Simulation summary

crystal; space group; case; theory; result
Ba2Pt; R-3m; -; WC; "mean density of states in a window of roughly ±0.2 eV centred on E_F 0.503 states/eV per atom; mean magnitude of the group velocity on the Fermi surface 4.328 10⁵ m/s"
PAt3; R-3; +1.5% biaxial strain in (0001), no Poisson relaxation; DFT (LDA); theoretical minimum direct energy gap 1.416 eV